With PBEsol on HSE06 geometries, we obtain for a Ga dangling bond (backed by two As and one O) (charge -1; 0.2 Å into the GaAs from the interface; nearest its centre are Ga at 0.0 Å, O at 2.3 Å and As at 2.6 Å) in a stack of Al2O3 on Ga-terminated GaAs(001) (remark: atoms' shifts narrowly missed their lab check; one small model of the interface; includes a wider rearrangement of the stack) an initial-state O 1s binding-energy shift caused by the defect (one atom 3.8 Å from the defect's centre) of -0.49 eV, an initial-state O 1s binding-energy shift caused by the defect (one atom 3.9 Å from the defect's centre) of -0.25 eV, an initial-state Ga 2p binding-energy shift caused by the defect (one atom 3.9 Å from the defect's centre) of -0.29 eV and an initial-state Al 2p binding-energy shift caused by the defect (one atom 4.0 Å from the defect's centre) of 0.01 eV.